Computed values

- AcBiO3 in P21/c: r2SCANh cell volume per atom 17.3 A^3/atom
- Sr2Au3Sb in Fmmm: r²SCAN cell volume per atom 26.9 A^3/atom
- PtSnS in P213: r²SCAN mass density 9.80 g/cm^3, E_compound − E_competing phases -97 meV per atom, atomisation energy per atom 4.59 eV per atom; vs measured: PtSnS (orthorhombic): density 10.06 g/cm³ (X-ray density)
- hexagonal FeInO3 in P63/mmc: r2SCAN+U with the gap of HSE06, with independent particles extinction coefficient k of the film at 365 nm 0.11, refractive index n of the film at 365 nm 2.46
- MnGa2 in P-1: r2SCAN+rVV10 cell volume per atom 14.8 A^3/atom
- Mg2RhAl4Ge2 in I4/mmm: r²SCAN cell volume per atom 17.7 A^3/atom
- AgIn2PSe2 in I-4m2: G0W0 from r2SCAN electron Fermi-surface complexity factor from one-shot GW 0.9, me* (G0W0, lightest direction) 0.08 m_0, maximum eigenvalue of the G0W0 electron effective mass tensor 0.10 m_0, assured n-type complexity factor calculated with G0W0 0.9, assured electron density-of-states effective mass (G0W0) 0.08 m_0
- B1 vanadium carbide: linear response in r2SCAN electron-phonon coupling constant 0.98